DFT results

formula & case & method & remark & result \\
\hline
amorphous GeS2 & reaction S-S + HBr → S-Br + H-S of one molecule with one S-S bond, at one 2.06 Å bond picked for a low transition state, with the attacked S bonded to 1 S and 1 Ge, and the leaving S to 2 S at an angle of 107° to the bond & r²SCAN+rVV10 & a learned potential made the glass & ZPVE contribution to the reactant-complex energy (w.r.t. the infinitely separated molecule and glass) 0.04 eV; ZPE-corrected minus uncorrected reaction energy (both measured from the free gas and the empty glass) 0.08 eV \\
La$_{2}$Si$_{2}$O$_{7}$ in the amorphous state & reaction La-O + H2 → La-H + H-O of one molecule with one La-O bond, at a representative 2.64 Å La–O bond, with the attacked La coordinated by 8 O, and the leaving O by 1 Si and 3 La at 94°, 98° and 113° to that bond & r²SCAN+rVV10 & a learned potential made the glass & ZPVE contribution to the reactant-complex energy (w.r.t. the infinitely separated molecule and glass) 0.15 eV \\